{"formula": "delafossite silver indium oxide", "sg": "R-3m, #166", "xc": "r2SCAN+rVV10", "atomisation energy per atom [eV per atom]": 4.15}
{"formula": "antimony trifluoride", "sg": "Ama2, #40", "xc": "r2SCAN", "atomisation energy per atom [eV per atom]": 3.74, "measured": "cohesive energy = 352 kcal/mol (298 K)"}
{"formula": "red lead", "sg": "P42/mbc, #135", "xc": "r2SCAN+rVV10", "atomisation energy per atom [eV per atom]": 4.16, "measured": "cohesive energy = 3.3927 eV per atom (tetragonal, 0 K)"}
{"formula": "yttrium scandium aluminum garnet", "sg": "Ia-3d, #230", "xc": "r2SCAN+rVV10", "atomisation energy per atom [eV per atom]": 7.11}
{"formula": "Cr5Ge3", "sg": "I4/mcm, #140", "xc": "r2SCAN", "atomisation energy per atom [eV per atom]": 3.64}
{"formula": "B2 ScCu", "sg": "Pm-3m, #221", "xc": "r2SCAN", "atomisation energy per atom [eV per atom]": 4.22}
{"formula": "cubic strontium fluoride", "case": "geometry: r2SCAN", "xc": "diffusion Monte Carlo", "atomisation energy per atom [eV per atom]": 5.42, "measured": "cohesive energy = 368.3 kcal/mol"}
{"formula": "rock-salt calcium sulfide", "xc": "r2SCAN+rVV10", "atomisation energy per atom [eV per atom]": 5.13, "measured": "cohesive energy = 925 kJ/mol (heats of formation)"}
{"formula": "Gd-211 (Gd211)", "xc": "r2SCAN+rVV10", "atomisation energy per atom [eV per atom]": 6.22}
{"formula": "chrysoberyl (beryllium aluminate)", "xc": "r2SCAN", "atomisation energy per atom [eV per atom]": 6.42}
{"formula": "α-TeO2", "sg": "P41212", "xc": "r2SCAN", "atomisation energy per atom [eV per atom]": 3.71, "measured": "cohesive energy = 3.57 eV per atom (heats of formation)"}
{"formula": "Ru2TiSi", "sg": "Fm-3m, #225", "xc": "r2SCAN+rVV10", "atomisation energy per atom [eV per atom]": 6.76}
{"formula": "zinc-blende beryllium sulfide", "sg": "F-43m, #216", "xc": "r2SCAN+rVV10", "atomisation energy per atom [eV per atom]": 4.72, "measured": "cohesive energy = 200.8 kcal/mol (zincblende)"}
{"formula": "B1 sodium hydride", "xc": "r2SCAN", "atomisation energy per atom [eV per atom]": 1.99, "measured": "cohesive energy = 1.98 eV per atom"}
{"formula": "SbTeI", "sg": "C2/m", "xc": "r2SCAN", "atomisation energy per atom [eV per atom]": 2.28}
{"formula": "L21 Pd2ZrSn", "xc": "r2SCAN", "atomisation energy per atom [eV per atom]": 5.02}
{"formula": "MoSi2-type OsAl2", "xc": "r2SCAN+rVV10", "atomisation energy per atom [eV per atom]": 5.97}
{"formula": "C15 HfZn2", "xc": "r2SCAN", "atomisation energy per atom [eV per atom]": 3.39}
{"formula": "iridium(III) sulfide", "sg": "Pbcn, #60", "case": "geometry: r2SCAN", "xc": "RPA", "atomisation energy per atom [eV per atom]": 4.98, "measured": "cohesive energy = 5.06 eV per atom"}
{"formula": "andradite (Ca3Fe2Si3O12)", "xc": "r2SCAN", "atomisation energy per atom [eV per atom]": 6.07}
{"formula": "CsGdHgSe3", "sg": "Cmcm, #63", "xc": "r2SCAN", "atomisation energy per atom [eV per atom]": 3.57}
{"formula": "Pb2NbO2(SeO3)2Cl", "sg": "P21, #4", "xc": "r2SCAN", "atomisation energy per atom [eV per atom]": 4.51}
{"formula": "dolomite CaMg(CO3)2", "sg": "R-3", "xc": "r2SCAN+rVV10", "atomisation energy per atom [eV per atom]": 6.03}
{"formula": "fluorite-type CoSi2", "sg": "Fm-3m", "xc": "r2SCAN", "atomisation energy per atom [eV per atom]": 5.08, "measured": "cohesive energy = 341.1 kcal/mol (latent heat of sublimation)"}
{"formula": "rock-salt barium selenide", "sg": "Fm-3m, #225", "xc": "r2SCAN", "atomisation energy per atom [eV per atom]": 4.67, "measured": "cohesive energy = 4.03 eV per atom (six-coordinate structure)"}
{"formula": "yttrium tritelluride", "sg": "Cmcm, #63", "xc": "r2SCAN+rVV10", "atomisation energy per atom [eV per atom]": 4.05}
{"formula": "sinoite (disilicon dinitride oxide)", "xc": "r2SCAN+rVV10", "atomisation energy per atom [eV per atom]": 6.29}
{"formula": "CeNi2Al3", "sg": "P6/mmm, #191", "xc": "r2SCAN", "atomisation energy per atom [eV per atom]": 4.63}
{"formula": "LBO (lithium triborate)", "case": "geometry: r2SCAN", "xc": "RPA", "atomisation energy per atom [eV per atom]": 6.02}
{"formula": "zinc-blende boron nitride", "xc": "r2SCAN", "atomisation energy per atom [eV per atom]": 6.77, "measured": "cohesive energy = 309 kcal/mol, or 6.7 eV per atom (cubic, four-coordinate structure)"}
{"formula": "mixed-valence perovskite CsAuI3", "xc": "r2SCAN", "atomisation energy per atom [eV per atom]": 2.42}
{"formula": "rock-salt ytterbium monoselenide", "xc": "r2SCAN+rVV10", "atomisation energy per atom [eV per atom]": 4.77}